Calculated properties

Calculations on gaseous Zr(NHMe)4 (name: tetrakis(methylamido)zirconium) with ωB97M-V//ωB97X-D3(BJ) (remark: more diffuse functions might bind the anion more; the ion is at best metastable) yield a Zr 4d share of the extra electron's orbital in the relaxed anion of 50 %, a Zr 5s share of the extra electron's orbital in the relaxed anion of 24 %, a N 2p share of the extra electron's orbital in the relaxed anion of 4 %, a share of the extra electron's orbital in the relaxed anion that lies outside the free atoms' occupied shells of 16 % and a root-mean-square radius of the extra electron's orbital in the relaxed anion of 2.6 Å. With optB88-vdW//rev-vdW-DF2, we obtain for Ni(CH2CHCH)Cp adsorbed on Ni(111) (remark: the same calculation in rev-vdW-DF2 missed its lab check) a formation energy (against Ni(s), CH4(g) and H2(g)) of 7.72 eV.